Ag3PS4 (space group Pmn21); PET-OMAD-S+D3(BJ) (machine-learned potential); heat of formation -0.24 eV atom⁻¹
CsTlClI (space group P4mm), (110) surface, 3.4 Å film; PBEsol; electron affinity χ 2.03 eV
ordered Mg0.8Zn0.2O (space group C2/m), neutral O vacancy (next to 5 Mg and 1 Zn), 30-site supercell, all Δμ = 0 relative to the elemental phases; r²SCAN; formation enthalpy 6.67 eV
intermetallic Ru3RhAl4 (space group Im-3m); PBEsol; average volume per atom 13.2 A^3/atom